Calculations on CH3CHC(a) → CH2CHC(a) + H(a) on the Si-terminated (110) face of Mo3Si with rev-vdW-DF2 yield a C-H distance in the transition state (breaking bond) of 1.71 Å, a magnitude of the transition state's imaginary frequency (rigid slab) of 631 cm-1, a net Bader charge on the adsorbate in the transition state of -1.52 e and a zero-point correction to the forward barrier of -0.16 eV.
Calculations on MoF4(a) → MoF3(a) + F(a) on the Si-terminated (110) face of Mo5Si3 with harmonic transition-state theory on optB88-vdW//rev-vdW-DF2 (remark: the same calculation in rev-vdW-DF2 missed its lab check on barriers; the saddle is mainly another motion than the bond's breaking; further bonds break past the saddle) yield a log10 of the forward rate constant in s⁻¹ (200 °C) of 9.8, a log10 of the forward rate constant in s⁻¹ (300 °C) of 10.2, a log10 of the forward rate constant in s⁻¹ (400 °C) of 10.6 and a log10 of the backward rate constant in s⁻¹ (300 °C, per site at unit coverages) of 4.1.
With GGA-PBEsol, we obtain for lanthanum- and chlorine-doped TiO2 anatase (1 La in place of titanium and 1 Cl in place of oxygen in 8 formula units) (most stable configuration found, fully relaxed cell) (remark: the same calculation in r2SCAN+rVV10 missed its lab check; the anatase cell is partly reconstructed; these methods wrongly put other TiO2 phases below rutile) an energy relative to the rutile phase of 50.2 meV per formula unit.
With transition-state theory on HSE06-D3(BJ)//r2SCAN+rVV10, we obtain for bis(cyclopentadienyl)dihydridomolybdenum adsorbed on β-Si3N4(0001) with 6.0 OH and 6.0 NH per nm² (1.50 nm² cell, gas at 10 Pa) (remark: not checked against measurements; the slab has a lower form) a log10 of the equilibrium fractional coverage by the intact molecule, ignoring reactions (250 °C) of -5.3.
Calculations on F on O's site in amorphous Ga-Zn oxide (Ga:Zn = 1:5) (at an O site originally bonded to Zn at 1.88 Å, Zn at 1.90 Å, Ga at 1.98 Å, Fermi level at the conduction band minimum, against ½F2 and ½O2) with r²SCAN (remark: a learned potential made the glass; not checked against measurements; one site in one model) yield a formation energy (charge +1) of -1.55 eV.
With r²SCAN, we obtain for interstitial H near the interface of SiO2 on Si(110) (1.5 Å into the Si from interface 1, bonded to 2 Si at charge +1, bonded to 1 Si at charge -1) (remark: one site in one model; shallow levels aren't counted) a stable charge across the gap of Si of 1 e.
With r²SCAN, we obtain for interstitial O at the coincidence interface of Si-terminated NiSi2(111) with Ti-terminated TiN(111) (lowest-energy interstitial position, area per solute 0.88 nm², commensurate at 7:12 surface cells, twist angle of 10.9°, in-plane strains of -2.8% and -2.8% in TiN) (remark: not checked against measurements; an idealized interface, with no sites tried inside the TiN) a segregation energy from an interstitial site in bulk NiSi2 (negative if bound) of -2.01 eV.
Calculations on an unsupported (001) nanosheet comprising 6 cationic layers of orthorhombic Pca21-Hf0.5Zr0.5O2 (polar axis: c, cation order: alternating Hf/Zr planes, HF uptake per face: 2 per 26 Å² cell, face labels: by as-cut polarization) with LDA on r2SCAN+rVV10 geometries (remark: not checked against measurements) yield an energy of the crystal that it was cut from relative to the bulk monoclinic (P21/c) phase of 43.9 meV per cation.
Calculations on the gas-phase dissociative electron attachment e⁻ + SnMe2I2 → SnMeI2 + CH3⁻ with r2SCAN-D4//ωB97X-D3(BJ) (remark: not checked against measurements) yield a thermochemical threshold energy at 0 K of 2.60 eV.
With r2SCAN+rVV10, we obtain for an unsupported (010) nanosheet comprising 3 cationic layers of orthorhombic Pca21-ZrO2 (uncapped clean surfaces, c-axis polar) (remark: not checked against measurements; it may have no barrier to the lower form; only metastable) a spacing between cation layers 1 and 2 (counted from the face with the higher vacuum level) of 2.659 Å and a spacing between cation layers 2 and 3 (counted from the face with the higher vacuum level) of 2.320 Å.
Calculations on a C atom (bonded to 3 H and N; one of 2 alike) of intact adsorbed HNMe2 on uncovered (111) face of iridium (at a coverage of 0.98/nm²) with RPBE ΔSCF on r2SCAN+rVV10 geometries (remark: its lab check passed, but had no case like this) yield a core-level C 1s binding energy (from the Fermi level, calibrated to one measured line) of 285.40 eV.
Calculations on dissociative electron capture by gaseous CClBr2 to give CBr2 + Cl⁻ with PBE0-D3(BJ)//ωB97X-D3(BJ) (remark: not checked against measurements) yield a thermochemical threshold energy at 0 K of -0.35 eV.
With B2GP-PLYP-D3(BJ)//ωB97X-D3(BJ), we obtain for the gas-phase dissociative electron attachment e⁻ + Ta(NtBu)F → Ta(NtBu) + F⁻ (remark: not checked against measurements) a thermochemical threshold energy at 0 K of 2.71 eV.
Calculations on interstitial As in 1T-HfS2 [P-3m1] (with the pure elements as reservoirs) with HSE06 (remark: a lower state may be missing; not checked against measurements) yield a formation energy with Fermi level at valence band top (charge +1) of 1.67 eV and a formation energy with Fermi level at valence band top (charge -1) of 4.74 eV.
Calculations on wurtzite-structure Al0.75Sc0.25N with 12.5% of its cation sites occupied by In (zero stress, one Al30Sc12In6N48 SQS supercell, best unconstrained minimum-energy path found for switching 48 f.u.) with LDA (remark: not checked against measurements) yield a switching barrier of 79.6 meV per formula unit.
With HSE06, we obtain for V_O defect in a stack of m-HfO2(010) sandwiched between TiN(001) electrodes, with added O at an areal density of 3.7 nm⁻² (interface #2, 7.0 Å from the electrode's outermost atomic layer, in the monoclinic phase of HfO2, CN = 4 (Hf), 9.4×10¹³/cm²) (remark: one site in one model; the defect moves or rebonds away from this site; includes another atom's leaving its site; only metastable here) a charge state at the electrode's Fermi level of 0.00 e, a number of Bader electrons that the electrode gains from the defect of 0.00 and a shortest distance across the vacancy, Hf-Hf of 3.39 Å.
With rev-vdW-DF2, we obtain for BBB adsorbed on Ni-terminated δ-Ni2Si(100) (axes b < a < c) (remark: this method missed its lab check) a formation energy (against BH3(g) and H2(g)) of -2.03 eV.
With r²SCAN, we obtain for WSi2 [I4/mmm] (C11b structure, under a constant hydrostatic tension of 2 GPa, in tension along [001], other stresses relaxed, stress and strain counted from the hydrostatic state) a transverse strain (along [100], at 1% tensile strain) of -0.2 %, a transverse strain (along [100], at 2.5% tensile strain) of -0.4 %, a transverse strain (along [100], at 5% tensile strain) of -0.8 % and a transverse strain (along [100], at 7.5% tensile strain) of -1.2 %.
Calculations on an O atom (bonded to C, and to Hf of the surface; one of 2 alike) of intact adsorbed tricarbonyl(2,3-dimethylbutadiene)ruthenium on (-111)-oriented monoclinic HfO2 after surface hydroxylation (2.3 × 10¹⁴ terminal and 2.3 × 10¹⁴ bridging OH groups/cm²) (at a coverage of 0.76/nm²) with r2SCAN+rVV10 yield a bond length O-C of 1.16 Å, a bond length O-Hf (to the surface) of 2.53 Å and a height above the adsorbate-free surface's top heavy atom of 0.8 Å.
Calculations on CO overlayer on Al3Sc(111) with both Al and Sc exposed (surface cell area 1.16 nm²) with r2SCAN+rVV10//rev-vdW-DF2 (remark: not checked against measurements; the surface itself rearranges; at best metastable in rev-vdW-DF2; lies above a mixture of thinner and denser layers in rev-vdW-DF2) yield a mean adsorption energy per adsorbate (negative if bound) (11.2 per nm²) of -0.81 eV.
Calculations on F at an interstitial site in LiNbO3-type TaLiO3 (atoms exchanged with reservoirs of the pure elements) with rev-vdW-DF2 with HSE06 band edges (remark: a lower state may be missing; not checked against measurements) yield a formation energy with Fermi level in mid gap of -0.48 eV and a most stable charge with Fermi level in mid gap of -1 e.
Calculations on O at an interstitial site in cubic diamond (C) (zero net charge) with HSE06 (partly with r2SCAN force constants) + T-matrix and Boltzmann transport (remark: the same calculation in r2SCAN missed its lab check; from a small supercell, whose images affect the defect strongly) yield a threshold defect concentration (lowering the lattice thermal conductivity at 300 K by 10%) of 4.3e+18 cm⁻³ and a threshold defect concentration (lowering the lattice thermal conductivity at 300 K by 50%) of 6.2e+19 cm⁻³.
With ωB97M-V/SMD//B3LYP-D4, we obtain for the H3PO4-promoted aqueous hydrolysis of the Si-Si bond of SiH2(SiH3)-SiH3 (Si cluster model) (extra explicit H2O: 3, etchant: 1 mol/L, pathway: direct, no adduct) (remark: this method missed its lab check) a Gibbs energy of the reactant complex relative to the separated reactants (25 °C) of 25.7 kJ/mol, a Gibbs energy of the transition state relative to the separated reactants (Si-O forms, Si-Si breaks and 3 H transfers, 25 °C) of 143.0 kJ/mol and a Gibbs energy of the product complex relative to the separated reactants (25 °C) of -32.5 kJ/mol.
Calculations on hexafluoroacetylacetone (enol) adsorbed on methylated amorphous SiO2 with 2.8 Si-CH3/nm² and 1.4 OH/nm² (model of SiOCH) (1.45 nm² supercell) with r2SCAN+rVV10 (remark: not checked against measurements; one patch of a glass that a learned potential made; the slab may have a lower form) yield a molecular adsorption energy (negative if bound) of -0.86 eV.